r²SCAN+rVV10 predicts that tetradymite (Bi₁₄Te₁₃S₈) (R3̄) has a mean net atomic charge of Bi from Bader analysis of 0.97 e, a mean net atomic charge of Te from Bader analysis of -0.45 e and a mean net atomic charge of S from Bader analysis of -0.96 e.
DFT-r2SCAN predicts that La₂CSe (R3̄m) has a mean net atomic charge of La from Bader analysis of 1.69 e, a mean net atomic charge of C from Bader analysis of -2.06 e and a mean net atomic charge of Se from Bader analysis of -1.33 e.
DFT-r2SCAN gives Ti₃IrC (Imma) a mean net atomic charge of Ti from Bader analysis of 1.54 e, a mean net atomic charge of Ir from Bader analysis of -2.50 e and a mean net atomic charge of C from Bader analysis of -2.12 e.
r²SCAN+rVV10 predicts that C₁₆H₁₆ (P2₁/c) has a mean net atomic charge of C from Bader analysis of -0.02 e and a mean net atomic charge of H from Bader analysis of 0.02 e.
DFT-r2SCAN predicts that full-Heusler Co₂HfSi has a mean net atomic charge of Co from Bader analysis of -0.56 e, a mean net atomic charge of Hf from Bader analysis of 1.50 e and a mean net atomic charge of Si from Bader analysis of -0.38 e.
r²SCAN+U predicts that Ba5V5O14 (P1) has a mean net atomic charge of Ba from Bader analysis of 1.59 e, a mean net atomic charge of V from Bader analysis of 2.02 e and a mean net atomic charge of O from Bader analysis of -1.29 e.
DFT-r2SCAN gives V₁₅WFe₄ (P4/mmm) a mean net atomic charge of V from Bader analysis of 0.37 e, a mean net atomic charge of W from Bader analysis of -1.33 e and a mean net atomic charge of Fe from Bader analysis of -1.06 e.
DFT-r2SCAN gives K₃Ac₂BiO₆ (C2/m) a mean net atomic charge of K from Bader analysis of 0.81 e, a mean net atomic charge of Bi from Bader analysis of 1.74 e, a mean net atomic charge of Ac from Bader analysis of 2.17 e and a mean net atomic charge of O from Bader analysis of -1.42 e.
DFT-r2SCAN predicts that MgPd6Sn (P4/mmm) has a mean net atomic charge of Mg from Bader analysis of 1.62 e, a mean net atomic charge of Pd from Bader analysis of -0.42 e and a mean net atomic charge of Sn from Bader analysis of 0.90 e.
r²SCAN+rVV10 predicts that FrNbTe₃ (P6₃mc) has a mean net atomic charge of Fr from Bader analysis of 0.79 e, a mean net atomic charge of Nb from Bader analysis of 1.35 e and a mean net atomic charge of Te from Bader analysis of -0.71 e.
DFT-r2SCAN gives ScCo₃ (P6₃/mmc) a mean net atomic charge of Sc from Bader analysis of 1.53 e and a mean net atomic charge of Co from Bader analysis of -0.51 e.
DFT-r2SCAN predicts that Ag₂MoTe₄O₁₂ (C2/c) has a mean net atomic charge of Ag from Bader analysis of 0.73 e, a mean net atomic charge of Mo from Bader analysis of 2.82 e, a mean net atomic charge of Te from Bader analysis of 2.41 e and a mean net atomic charge of O from Bader analysis of -1.16 e.
r²SCAN+rVV10 predicts that In₂NpBr₄F₂ (C2/m) has a mean net atomic charge of In from Bader analysis of 0.81 e, a mean net atomic charge of Np from Bader analysis of 2.37 e, a mean net atomic charge of Br from Bader analysis of -0.63 e and a mean net atomic charge of F from Bader analysis of -0.73 e.
DFT-r2SCAN gives Hf₂Fe₂Ir₂ZnAl (P4̄m2) a mean net atomic charge of Hf from Bader analysis of 1.61 e, a mean net atomic charge of Fe from Bader analysis of -0.24 e, a mean net atomic charge of Ir from Bader analysis of -2.34 e, a mean net atomic charge of Zn from Bader analysis of 0.16 e and a mean net atomic charge of Al from Bader analysis of 1.77 e.
DFT-r2SCAN gives TmFe₄Ge₂ (P4₂/mnm) a mean net atomic charge of Tm from Bader analysis of 1.58 e, a mean net atomic charge of Fe from Bader analysis of 0.06 e and a mean net atomic charge of Ge from Bader analysis of -0.91 e.
r²SCAN+U predicts that GaCrF₅ (C2/c) has a mean net atomic charge of Ga from Bader analysis of 2.24 e, a mean net atomic charge of Cr from Bader analysis of 1.65 e and a mean net atomic charge of F from Bader analysis of -0.78 e.
DFT-r2SCAN predicts that IrAs₃ (iridium triarsenide) (Im3̄) has a mean net atomic charge of Ir from Bader analysis of -0.26 e and a mean net atomic charge of As from Bader analysis of 0.09 e.
DFT-r2SCAN gives Nb₆Mo₃Fe (P2₁/m) a mean net atomic charge of Nb from Bader analysis of 0.43 e, a mean net atomic charge of Mo from Bader analysis of -0.62 e and a mean net atomic charge of Fe from Bader analysis of -0.71 e.
r²SCAN+U+rVV10 gives RbAg₂MnCl₆ (P1̄) a mean net atomic charge of Rb from Bader analysis of 0.89 e, a mean net atomic charge of Ag from Bader analysis of 0.73 e, a mean net atomic charge of Mn from Bader analysis of 1.46 e and a mean net atomic charge of Cl from Bader analysis of -0.64 e.
DFT-r2SCAN gives Co3GaN (Pm-3m) a mean net atomic charge of Co from Bader analysis of 0.35 e, a mean net atomic charge of Ga from Bader analysis of 0.30 e and a mean net atomic charge of N from Bader analysis of -1.35 e.
DFT-r2SCAN gives ZrV₂Pd₉ (R3̄m) a mean net atomic charge of Zr from Bader analysis of 1.81 e, a mean net atomic charge of V from Bader analysis of 1.25 e and a mean net atomic charge of Pd from Bader analysis of -0.48 e.
DFT-r2SCAN predicts that PuRuSb (P6̄2m) has a mean net atomic charge of Pu from Bader analysis of 1.25 e, a mean net atomic charge of Ru from Bader analysis of -0.89 e and a mean net atomic charge of Sb from Bader analysis of -0.36 e.
DFT-r2SCAN gives K₃TmF₆ (P2₁/c) a mean net atomic charge of K from Bader analysis of 0.90 e, a mean net atomic charge of Tm from Bader analysis of 2.33 e and a mean net atomic charge of F from Bader analysis of -0.84 e.
DFT-r2SCAN predicts that Co2Te5 (C2/c) has a mean net atomic charge of Co from Bader analysis of 0.17 e and a mean net atomic charge of Te from Bader analysis of -0.07 e.
DFT-r2SCAN gives CaCu₉In₂ (R3̄m) a mean net atomic charge of Ca from Bader analysis of 1.39 e, a mean net atomic charge of Cu from Bader analysis of -0.23 e and a mean net atomic charge of In from Bader analysis of 0.32 e.
DFT-r2SCAN predicts that Sc₄CPS₂ (P2/m) has a mean net atomic charge of Sc from Bader analysis of 1.73 e, a mean net atomic charge of C from Bader analysis of -2.20 e, a mean net atomic charge of P from Bader analysis of -1.81 e and a mean net atomic charge of S from Bader analysis of -1.45 e.
DFT-r2SCAN gives CsBC2F8 (P21/m) a mean net atomic charge of Cs from Bader analysis of 0.97 e, a mean net atomic charge of B from Bader analysis of 2.30 e, a mean net atomic charge of C from Bader analysis of 1.28 e and a mean net atomic charge of F from Bader analysis of -0.73 e.
DFT-r2SCAN gives La₂Cu (I4/mmm) a mean net atomic charge of La from Bader analysis of 0.69 e and a mean net atomic charge of Cu from Bader analysis of -1.37 e.
DFT-r2SCAN gives Ba₅Sb (C2/m) a mean net atomic charge of Ba from Bader analysis of 0.40 e and a mean net atomic charge of Sb from Bader analysis of -2.01 e.
DFT-r2SCAN gives Mg₅TaPt₆ (Cmmm) a mean net atomic charge of Mg from Bader analysis of 1.63 e, a mean net atomic charge of Ta from Bader analysis of 1.70 e and a mean net atomic charge of Pt from Bader analysis of -1.64 e.
DFT-r2SCAN predicts that Sr₂Ag₂Al (C2/m) has a mean net atomic charge of Sr from Bader analysis of 1.30 e, a mean net atomic charge of Ag from Bader analysis of -1.46 e and a mean net atomic charge of Al from Bader analysis of 0.32 e.
DFT-r2SCAN predicts that RaAgF6 (R-3m) has a mean net atomic charge of Ag from Bader analysis of 1.78 e, a mean net atomic charge of Ra from Bader analysis of 1.82 e and a mean net atomic charge of F from Bader analysis of -0.60 e.